Calculated properties

1. hydroxylated α-cristobalite SiO2(101) (single silanols, 4.9 OH/nm²), reaction O-AlMeCl* + H2O2 → O-AlCl(OOH)* + CH4 (co-reactant's ligand exchange; following O-H* + AlMe2Cl → O-AlMeCl* + CH4; the grafted Al is bonded to one O and one OH of the surface), 1.63 nm² surface cell: transition-state theory on HSE06-D3(BJ)//r2SCAN+rVV10 with a ωB97M-V cluster correction (remark: r2SCAN+rVV10 missed its lab check on barriers) log10 of the rate constant of crossing the barrier in s⁻¹ (from the adsorbed state, 300 °C) 2.5, log10 of the rate constant of crossing the barrier in s⁻¹ (from the adsorbed state, 400 °C) 3.9
2. NH2/NH-terminated β-Si3N4(0001) (6.0 NH2/nm², 6.0 NH/nm²), etch step (*N)2(*NH)Si(OH) + H2O(g) + H2O(g) → (*N)(*NH)Si(OH)2 + *NH + H2O(g) (H2O breaking the Si-N back bond (to *N), with a second H2O as the proton's relay), 1.50 nm² supercell: transition-state theory on HSE06-D3(BJ)//r2SCAN+rVV10 (remark: r2SCAN+rVV10 missed its lab check on barriers; a lower path may exist) log10 of the rate constant of crossing the barrier in s⁻¹ (from the adsorbed state, 25 °C) -25.4, log10 of the rate constant of crossing the barrier in s⁻¹ (from the adsorbed state, 250 °C) -9.6, log10 of the rate constant of crossing the barrier in s⁻¹ (from the adsorbed state, 600 °C) -1.1
3. otherwise H-saturated Si(001)(2×1), reaction GeH3CH3(g) → GeH2CH3* + H* (dissociative adsorption) at neighbouring atoms of two dimers in one row (bare Si and bare Si), surface cell area 2.36 nm²: transition-state theory on HSE06-D3(BJ)//r2SCAN+rVV10 (remark: r2SCAN+rVV10 missed its lab check on barriers) log10 of the rate constant of crossing the barrier in s⁻¹ (from the adsorbed state, 800 °C) 11.5, log10 of the rate constant of crossing the barrier in s⁻¹ (from the adsorbed state, 1000 °C) 11.6
4. otherwise clean 2×2 adatom reconstruction of Si(111), reaction F* + H* → HF(g) (recombinative desorption) at an adatom and the nearest rest atom (Ge-F and Ge-H), surface cell area 1.54 nm²: transition-state theory on r2SCAN+rVV10 (remark: this method missed its lab check on barriers) log10 of the rate constant of crossing the barrier in s⁻¹ (400 °C) 0.6, log10 of the rate constant of crossing the barrier in s⁻¹ (600 °C) 3.6, log10 of the rate constant of crossing the barrier in s⁻¹ (800 °C) 5.4, log10 of the rate constant of crossing the barrier in s⁻¹ (1000 °C) 6.7
5. otherwise H-saturated Ge(001)(2×1), reaction F* + H* → HF(g) (recombinative desorption) at facing atoms of two dimer rows (Ge-F and Ge-H), surface cell area 2.56 nm²: transition-state theory on r2SCAN+rVV10 (remark: this method missed its lab check on barriers; a state with two lone dangling bonds may have a lower, spin-polarized form) log10 of the rate constant of crossing the barrier in s⁻¹ (300 °C) -5.2, log10 of the rate constant of crossing the barrier in s⁻¹ (400 °C) -2.5, log10 of the rate constant of crossing the barrier in s⁻¹ (500 °C) -0.4
6. hydroxylated α-Al2O3(0001), with 15.3 bridging OH per nm², reaction O-H* + O-AlH2(NEtMe2)* → (O)2AlH(NEtMe2)* + H2 (later ligand exchange; following O-H* + AlH3(NEtMe2) → O-AlH2(NEtMe2)* + H2; the grafted Al is bonded to one O and one OH of the surface), 1.37 nm² cell: transition-state theory on r2SCAN+rVV10 (remark: this method missed its lab check on barriers) log10 of the rate constant of crossing the barrier in s⁻¹ (100 °C) 7.4, log10 of the rate constant of crossing the barrier in s⁻¹ (200 °C) 8.6, log10 of the rate constant of crossing the barrier in s⁻¹ (300 °C) 9.4, log10 of the rate constant of crossing the barrier in s⁻¹ (400 °C) 9.9
7. clean bixbyite Y2O3(111) surface, etch step *OH + *OH → *O + H2O(g) (H2O forming from OH and a neighbouring OH; once the site has reacted with 2 HCl), 1.94 nm² supercell: transition-state theory on HSE06-D3(BJ)//r2SCAN+rVV10 (remark: not checked against measurements; the initial surface may have a lower form; the products lie above the transition state; the saddle may be that of another motion) log10 of the rate constant of crossing the barrier in s⁻¹ (25 °C) -24.2, log10 of the rate constant of crossing the barrier in s⁻¹ (250 °C) -8.0, log10 of the rate constant of crossing the barrier in s⁻¹ (600 °C) 0.6
8. hydroxylated hexagonal La2O3(0001), with 10.0 OH per nm², reaction O-H* + ZnEt2 → O-ZnEt* + C2H6 (first ligand exchange), 1.20 nm² cell: transition-state theory on r2SCAN+rVV10 (remark: this method missed its lab check on barriers) log10 of the rate constant of crossing the barrier in s⁻¹ (from the adsorbed state, 100 °C) 2.1, log10 of the rate constant of crossing the barrier in s⁻¹ (from the adsorbed state, 200 °C) 4.2, log10 of the rate constant of crossing the barrier in s⁻¹ (from the adsorbed state, 300 °C) 5.6, log10 of the rate constant of crossing the barrier in s⁻¹ (from the adsorbed state, 400 °C) 6.5
9. bare monoclinic ZrO2(-111), reaction AlMe2(OiPr) → AlMe(OiPr)* + Me* (dissociative adsorption), 1.33 nm² cell: transition-state theory on rev-vdW-DF2//r2SCAN+rVV10 (remark: r2SCAN+rVV10 missed its lab check on barriers) log10 of the rate constant of crossing the barrier in s⁻¹ (from the adsorbed state, 100 °C) 4.2, log10 of the rate constant of crossing the barrier in s⁻¹ (from the adsorbed state, 200 °C) 5.9, log10 of the rate constant of crossing the barrier in s⁻¹ (from the adsorbed state, 300 °C) 7.1, log10 of the rate constant of crossing the barrier in s⁻¹ (from the adsorbed state, 400 °C) 7.9
10. clean TiO2(110) (rutile), ligand transfer O* + Hacnac → O-H* + acnac* (acnac = 4-iminopent-2-en-2-olate), which hands acnac to a top Ti atom (originally bonded to 5 O), surface unit cell of 1.15 nm²: transition-state theory on HSE06-D3(BJ)//r2SCAN+rVV10 (remark: not checked against measurements; sensitive to the slab's thickness) log10 of the rate constant of crossing the barrier in s⁻¹ (from the adsorbed state, 150 °C) 6.7, log10 of the rate constant of crossing the barrier in s⁻¹ (from the adsorbed state, 250 °C) 7.8, log10 of the rate constant of crossing the barrier in s⁻¹ (from the adsorbed state, 350 °C) 8.6